[r2SCAN] disodium molybdate in Fd-3m, neutral vacancy on the sodium sublattice (V_Na), supercell size: 28 atoms: mean outward shift of the defect site's first shell of neighbours = 0.089 Å, largest shift of a host atom = 0.129 Å
[EAM (force field)] W2Mo5 in C2/m: bulk modulus = 293 GPa